Simulation summary

Co2Ni3Si10 (C2/m), -1% biaxial strain in the (001) plane by PET-OMat-S (machine-learned potential) -> energy difference ΔE with respect to the unstrained lattice 1.607 meV/atom, mean biaxial stress (tension positive) -1.944 GPa
fluorite CaF<sub>2</sub>, +3% strain along [001], no Poisson relaxation by r2SCAN+D3(BJ) -> energy difference ΔE with respect to the unstrained lattice 5.435 meV/atom, applied uniaxial stress (σ > 0 for tension) 4.908 GPa
Ruddlesden-Popper Sr2ZrO4 (I4/mmm), -0.5% uniaxial strain along [110] by SevenNet-l3i5 (machine-learned potential) -> energy difference ΔE with respect to the unstrained lattice 0.179 meV/atom, applied uniaxial stress (σ > 0 for tension) -0.717 GPa
cesium rubidium indium fluoride Cs₂RbInF₆ (Fm3̄m), -1.5% uniaxial deformation along [111] by PET-OMat-S (machine-learned potential) -> energy difference ΔE with respect to the unstrained lattice 0.301 meV/atom, applied uniaxial stress (σ > 0 for tension) -0.301 GPa
MgZn6O7 (R3m), +1% biaxial strain in the (0001) plane by rigid-ion Morse (force field) -> energy difference ΔE with respect to the unstrained lattice 1.814 meV/atom, mean biaxial stress (tension positive) 2.452 GPa
Cs2SnI6 (Fm-3m), -1% biaxial strain in the (110) plane by DFT (PBE) -> energy difference ΔE with respect to the unstrained lattice 0.421 meV/atom, mean biaxial stress (tension positive) -0.142 GPa
ordered Ga<sub>0.5</sub>Al<sub>0.5</sub>Sb (P3m1), [1-100] axis strained uniaxially by +1.5% by DFT (LDA) -> energy difference ΔE with respect to the unstrained lattice 1.632 meV/atom, applied uniaxial stress (σ > 0 for tension) 1.263 GPa
trigonal Se (P3121), +2% uniaxial strain along [11-20] by DFT (LDA) (remark: doubtful: it relaxed to a cell whose proportions differ from the given one's by over 8%) -> energy difference ΔE with respect to the unstrained lattice 0.677 meV/atom, applied uniaxial stress (σ > 0 for tension) 0.587 GPa
CsLuS<sub>2</sub>O<sub>8</sub> (C2/m), +1.5% (100) biaxial strain by PBE+D3(BJ) -> energy difference ΔE with respect to the unstrained lattice 1.333 meV/atom, mean biaxial stress (tension positive) 0.716 GPa
Ba<sub>2</sub>SnTiO<sub>6</sub> (P4mm), strained +3% in shear between [001] and [100] by rigid-ion Morse (force field) (remark: doubtful) -> energy difference ΔE with respect to the unstrained lattice 4.211 meV/atom, τ 3.353 GPa
Sn6S5Se (Amm2), -3% biaxial strain in the (001) plane by DFT (LDA) -> energy difference ΔE with respect to the unstrained lattice 19.32 meV/atom, mean biaxial stress (tension positive) -4.440 GPa
tetragonal Nb<sub>4</sub>N<sub>3</sub>, -2.4% (001) biaxial strain by PET-OMat-S (machine-learned potential) -> energy difference ΔE with respect to the unstrained lattice 30.25 meV/atom, mean biaxial stress (tension positive) -17.39 GPa
RuCo2NiSi8 (Pmmm), +1.5% biaxial strain in the (001) plane, other dimensions held by DFT (PBEsol) (remark: doubtful) -> energy difference ΔE with respect to the unstrained lattice 7.202 meV/atom
Cd5S3Se2 (Cm), +3% biaxial strain in the (001) plane, other dimensions held by Stillinger-Weber (force field) -> energy difference ΔE with respect to the unstrained lattice 19.27 meV/atom, mean biaxial stress (tension positive) 3.777 GPa
CoNi2Cu (C2/m), +2% biaxial strain in the (001) plane by PET-OMat-S (machine-learned potential) -> energy difference ΔE with respect to the unstrained lattice 7.095 meV/atom, mean biaxial stress (tension positive) 4.976 GPa
3C-SiC (F-43m), +3% biaxial strain in the (111) plane, other dimensions held by DFT (PBEsol) -> energy difference ΔE with respect to the unstrained lattice 32.20 meV/atom, mean biaxial stress (tension positive) 15.86 GPa
Li<sub>8</sub>PbO<sub>6</sub> (R-3), -1% (11-20) biaxial strain by DFT (PBEsol) -> energy difference ΔE with respect to the unstrained lattice 1.227 meV/atom, mean biaxial stress (tension positive) -1.704 GPa
rock-salt CaTe (Fm-3m), +2% strain along [001], no Poisson relaxation by WC -> energy difference ΔE with respect to the unstrained lattice 3.338 meV/atom, applied uniaxial stress (σ > 0 for tension) 1.653 GPa
ordered In<sub>0.6</sub>Ga<sub>0.4</sub>P<sub>0.4</sub>As<sub>0.6</sub> (R3m), +0.5% (0001) biaxial strain by DFT (r2SCAN) -> energy difference ΔE with respect to the unstrained lattice 0.521 meV/atom, mean biaxial stress (tension positive) 0.672 GPa
GeSe, sheet, +0.8% uniaxial strain in its plane, at right angles to a shortest lattice vector by PET-OMAD-S (machine-learned potential) -> energy difference ΔE with respect to the unstrained lattice 0.380 meV/atom, 2D uniaxial stress σ (positive in tension) 0.264 N/m
AlB<sub>5</sub>N<sub>6</sub> (P3m1), [1-100] axis strained uniaxially by +2% by GFN1-xTB (tight binding) -> energy difference ΔE with respect to the unstrained lattice 5.045 meV/atom, applied uniaxial stress (σ > 0 for tension) 11.80 GPa
SrI<sub>2</sub> (Pnma), [100] axis strained uniaxially by -0.75% by DFT (PBE) -> energy difference ΔE with respect to the unstrained lattice 0.147 meV/atom, applied uniaxial stress (σ > 0 for tension) -0.126 GPa
LaCo<sub>5</sub> (Cccm), -3.6% strain along [010], no Poisson relaxation by CHGNet 0.3.0 (machine-learned potential) -> energy difference ΔE with respect to the unstrained lattice 9.779 meV/atom, applied uniaxial stress (σ > 0 for tension) -6.055 GPa
ordered MnHf<sub>0.5</sub>Ti<sub>0.5</sub>O<sub>3</sub> (R3), +1% (0001) biaxial strain by SevenNet-l3i5 (machine-learned potential) -> energy difference ΔE with respect to the unstrained lattice 2.155 meV/atom, mean biaxial stress (tension positive) 2.950 GPa
stannite Cu<sub>2</sub>ZnSnS<sub>4</sub>, +0.75% (110) biaxial strain by PET-OMat-S (machine-learned potential) -> energy difference ΔE with respect to the unstrained lattice 0.915 meV/atom, mean biaxial stress (tension positive) 0.943 GPa
La2Ti2O7 (Cmc21), -1.5% biaxial strain in the (010) plane, other dimensions held by SevenNet-l3i5+D3(BJ) (machine-learned potential) -> energy difference ΔE with respect to the unstrained lattice 7.366 meV/atom, mean biaxial stress (tension positive) -6.519 GPa
InBi (Immm), -1% uniaxial strain along [100] by DFT (PBEsol) (remark: doubtful) -> energy difference ΔE with respect to the unstrained lattice 0.880 meV/atom
NaLaTi<sub>2</sub>O<sub>6</sub> (P4/mmm), -1% (110) biaxial strain by PET-OMat-S+D3(BJ) (machine-learned potential) -> energy difference ΔE with respect to the unstrained lattice 2.605 meV/atom, mean biaxial stress (tension positive) -3.617 GPa
ordered Zr<sub>0.5</sub>Ti<sub>0.5</sub>N (P4/mmm), -0.8% (001) biaxial strain by PET-OMAD-S (machine-learned potential) -> energy difference ΔE with respect to the unstrained lattice 2.770 meV/atom, mean biaxial stress (tension positive) -5.314 GPa
MoFe<sub>2</sub>B<sub>4</sub> (Immm), [001] axis strained uniaxially by -0.75% by MACE-MPA-0 (machine-learned potential) -> energy difference ΔE with respect to the unstrained lattice 0.722 meV/atom, applied uniaxial stress (σ > 0 for tension) -3.779 GPa
Ge3SiO8 (Cmmm), +1% biaxial strain in the (001) plane by rigid-ion Morse (force field) -> energy difference ΔE with respect to the unstrained lattice 2.658 meV/atom, mean biaxial stress (tension positive) 4.543 GPa
BaPI (Cc), +1.6% (010) biaxial strain by PW91 -> energy difference ΔE with respect to the unstrained lattice 2.556 meV/atom, mean biaxial stress (tension positive) 0.685 GPa